| compound | symmetry | case | method | remark | result |
|---|---|---|---|---|---|
| TaNbN | P31m, no. 157 | - | LDA | - | DOS near EF (about ±0.4 eV) 0.406 states/eV per atom |
| CaIrO3 | Cmcm, no. 63 | N substitutional on O (5-fold site), 1/18 substitution | GGA-PBEsol | - | DOS near EF (about ±0.4 eV) 0.487 states/eV per atom; spin polarisation of the electronic states near the Fermi level -3.59 %; net spin magnetic moment per cell 1.855 Bohr magnetons; largest local magnetic moment (spin contribution) 0.257 Bohr magnetons |
| α-Ta2C | P-3m1, no. 164 | W substitutional on Ta, 1/18 substitution | GGA-PBE | - | DOS near EF (about ±0.4 eV) 0.283 states/eV per atom |
| MgAl2 | I4/mmm, no. 139 | neutral Al-on-Mg antisite, supercell size: 27 atoms | revTPSS | - | DOS near EF (about ±0.4 eV) 0.401 states/eV per atom |
| Hf4C3N | Pm-3m | - | PBEsol+SOC | - | DOS near EF (about ±0.4 eV) 0.185 states/eV per atom |
| Si3C | C2/m, no. 12 | B substitutional on C, x_B = 12.5% | rSCAN | - | DOS near EF (about ±0.4 eV) 0.074 states/eV per atom |
| NbWSSe3 | P3m1 | - | optB88-vdW | - | DOS near EF (about ±0.4 eV) 0.415 states/eV per atom |
| AuZnGa | P31m, no. 157 | - | optB88-vdW | - | DOS near EF (about ±0.4 eV) 0.287 states/eV per atom |
| hcp Cd | - | substitutional Mg dopant, doped at 1 in 36, biaxially strained by +2% in the (0001) plane | r2SCAN+rVV10 | doubtful | DOS near EF (about ±0.4 eV) 0.317 states/eV per atom |
| double perovskite Ba2CoWO6 | - | In substitutional on Co, 1/4 substitution | GGA-PBE | doubtful | DOS near EF (about ±0.4 eV) 0.197 states/eV per atom; spin polarisation of the electronic states near the Fermi level -99.77 % |
| BaSrZrNbO6 | F-43m, no. 216 | neutral Sr-on-Ba antisite, supercell size: 40 atoms | LAK | doubtful | DOS near EF (about ±0.4 eV) 0.208 states/eV per atom |
| IrCo | R-3m, no. 166 | neutral Co-on-Ir antisite, 32-atom supercell under -1.5% (0001) biaxial strain ({111} of the parent cubic lattice) | PW91 | not the ground state | DOS near EF (about ±0.4 eV) 1.350 states/eV per atom; spin polarisation of the electronic states near the Fermi level -20.29 %; net spin magnetic moment per cell 30.69 Bohr magnetons; largest local magnetic moment (spin contribution) 1.674 Bohr magnetons |
| AuCuSn2 | P-6m2, no. 187 | Pb substitutional on Sn (next to 6 Au), 1/16 substitution | PBE+D3(BJ) | doubtful | DOS near EF (about ±0.4 eV) 0.313 states/eV per atom |
| TaMoS4 | P-6m2, no. 187 | Nb substitutional on Mo, 1/4 substitution | optB88-vdW | doubtful | DOS near EF (about ±0.4 eV) 0.451 states/eV per atom |
| TlAuP2 | R3m, no. 160 | - | r2SCAN+rVV10 | - | DOS near EF (about ±0.4 eV) 0.542 states/eV per atom |
| TaWN2 | P3m1, no. 156 | at a (0001) biaxial strain of +0.8% | PW91 | - | DOS near EF (about ±0.4 eV) 0.588 states/eV per atom |
| Ga13Ge2 | R-3m, no. 166 | Cl substitutional on Ga (next to 2 Ge), 1/26 substitution | r2SCAN+SOC | doubtful | DOS near EF (about ±0.4 eV) 0.255 states/eV per atom |
| L12 LuPd3 | - | Ni substitutional on Pd, 1/24 substitution | GGA-PBEsol | doubtful | DOS near EF (about ±0.4 eV) 0.516 states/eV per atom; spin polarisation of the electronic states near the Fermi level -9.78 %; net spin magnetic moment per cell 0.705 Bohr magnetons; largest local magnetic moment (spin contribution) 0.364 Bohr magnetons |
| GeSi3C | P1, no. 1 | S substitutional on C (next to 3 Ge and 1 Si), 1/6 substitution | r²SCAN | - | DOS near EF (about ±0.4 eV) 0.132 states/eV per atom |
| YRu2Si2 | I4/mmm, no. 139 | - | rev-vdW-DF2 | - | DOS near EF (about ±0.4 eV) 0.495 states/eV per atom |
| Hf2Se3Te | P3m1, no. 156 | S substitutional on Se (site 1 of 3), 1/12 substitution | optB88-vdW | - | DOS near EF (about ±0.4 eV) 0.400 states/eV per atom |
| TiSi | Cmmm, no. 65 | Hf substitutional on Ti, 1/16 substitution | GGA-PBEsol | - | DOS near EF (about ±0.4 eV) 0.590 states/eV per atom |
| Ga3AlN2As2 | Cmm2 | - | RPBE | doubtful | DOS near EF (about ±0.4 eV) 0.103 states/eV per atom |
| Au3AgCu2Sn2 | Pm, no. 6 | - | GGA-PBE | - | DOS near EF (about ±0.4 eV) 0.292 states/eV per atom |